DFT results

We ran DFT-r2SCAN on ZrPtSn2S8 in C2/m and found that its mean distance from the Pt site to its 6 nearest neighbours is 2.414 Å.